Compound & Symmetry & Functional & Result \\
\hline
LaSrBa2S4 & P2/m & r²SCAN+rVV10 & principal component of the electric field gradient at the strontium site 1.61 ×10²¹ V/m²; η of the EFG at Sr 0.10; Sr quadrupolar coupling constant C$_{Q}$ (absolute value) 11.9 MHz; highest Sr NQR frequency 1.98 MHz; principal component of the electric field gradient at the lanthanum site 2.68 ×10²¹ V/m²; η of the EFG at La 0.14 \\
LaBi$_{2}$ & No. 65 & r²SCAN+rVV10 & principal component of the electric field gradient at the lanthanum site 2.67 ×10²¹ V/m²; η of the EFG at La 0.22; La quadrupolar coupling constant C$_{Q}$ (absolute value) 13.3 MHz; highest La NQR frequency 2.84 MHz \\
RbFeOsO6 & P312 & r²SCAN+U & principal component of the electric field gradient at the oxygen site 5.32 ×10²¹ V/m²; η of the EFG at O 0.68; O quadrupolar coupling constant C$_{Q}$ (absolute value) 3.29 MHz; highest O NQR frequency 0.918 MHz \\
BaMg$_{4}$AgZn$_{2}$ & No. 166 & r2SCAN & principal component of the electric field gradient at the zinc site 0.39 ×10²¹ V/m²; η of the EFG at Zn 0.00; Zn quadrupolar coupling constant C$_{Q}$ (absolute value) 1.16 MHz; highest Zn NQR frequency 0.348 MHz \\
CaSi$_{2}$B$_{2}$O$_{8}$ & No. 2 & r2SCAN & principal component of the electric field gradient at the calcium site -2.12 ×10²¹ V/m²; η of the EFG at Ca 0.61; Ca quadrupolar coupling constant C$_{Q}$ (absolute value) 2.09 MHz; highest Ca NQR frequency 0.431 MHz \\
Ga$_{2}$SnSb & No. 122 & r²SCAN+rVV10 & principal component of the electric field gradient at the antimony site 0.78 ×10²¹ V/m²; η of the EFG at Sb 0.00; Sb quadrupolar coupling constant C$_{Q}$ (absolute value) 10.2 MHz; highest Sb NQR frequency 3.05 MHz \\
Li$_{3}$Ta$_{3}$TeO$_{12}$ & No. 1 & r2SCAN & principal component of the electric field gradient at the tellurium site 1.91 ×10²¹ V/m²; η of the EFG at Te 0.68 \\
TiAt$_{2}$ & No. 164 & r²SCAN+rVV10 & principal component of the electric field gradient at the titanium site 3.68 ×10²¹ V/m²; η of the EFG at Ti 0.52; Ti quadrupolar coupling constant C$_{Q}$ (absolute value) 22.0 MHz; highest Ti NQR frequency 4.58 MHz; principal component of the electric field gradient at the astatine site 3.26 ×10²¹ V/m²; η of the EFG at At 0.73 \\
ordered Mg$_{2}$In$_{2.5}$Al$_{0.5}$ & No. 83 & r2SCAN & principal component of the electric field gradient at the magnesium site 0.20 ×10²¹ V/m²; η of the EFG at Mg 0.83; Mg quadrupolar coupling constant C$_{Q}$ (absolute value) 0.962 MHz; highest Mg NQR frequency 0.262 MHz; principal component of the electric field gradient at the aluminum site -0.76 ×10²¹ V/m²; η of the EFG at Al 0.00 \\
La$_{2}$Fe$_{3}$CoSi$_{4}$ & No. 115 & r2SCAN & principal component of the electric field gradient at the lanthanum site -7.59 ×10²¹ V/m²; η of the EFG at La 0.09; La quadrupolar coupling constant C$_{Q}$ (absolute value) 37.8 MHz; highest La NQR frequency 8.10 MHz; principal component of the electric field gradient at the cobalt site 0.69 ×10²¹ V/m²; η of the EFG at Co 0.56 \\
Rb$_{2}$NaInP$_{2}$ & No. 72 & r²SCAN+rVV10 & principal component of the electric field gradient at the rubidium site -2.56 ×10²¹ V/m²; η of the EFG at Rb 0.13; Rb quadrupolar coupling constant C$_{Q}$ (absolute value) 8.26 MHz; highest Rb NQR frequency 4.14 MHz; principal component of the electric field gradient at the sodium site 0.98 ×10²¹ V/m²; η of the EFG at Na 0.21 \\
C$_{18}$H$_{14}$Cl$_{2}$N$_{2}$Zn & No. 2 & r²SCAN+rVV10 & principal component of the electric field gradient at the zinc site 1.12 ×10²¹ V/m²; η of the EFG at Zn 0.76; Zn quadrupolar coupling constant C$_{Q}$ (absolute value) 3.30 MHz; highest Zn NQR frequency 0.908 MHz \\